Q: What does HISS give for V_O with added N near the a-HfO$_2$/a-InGa$_3$Zn$_2$O$_8$ interface (0.2 angstroms inside the HfO$_2$ (amorphous) from interface 1) (remark: one site in one model; a metastable level in HSE06; the glass itself may hold the carrier; includes a wider rearrangement of the stack; its depth differs with its charge; the same calculation in HSE06 missed its lab check)?
A: The thermodynamic charge-state transition energy (+1/0) measured from the valence band top of amorphous InGa$_3$Zn$_2$O$_8$ is 3.43 eV.

Task: estimate the HISS result for near-interfacial V_O in an amorphous Al$_2$O$_3$/InGa$_3$Zn$_2$O$_8$ bilayer, both layers amorphous (0.3 angstroms inside the InGa$_3$Zn$_2$O$_8$ (amorphous) from interface 1) (remark: one site in one model; a metastable level in HSE06; the same calculation in HSE06 missed its lab check).
Answer: thermodynamic charge-state transition energy (+1/0) measured from the valence band top of amorphous InGa$_3$Zn$_2$O$_8$ 2.69 eV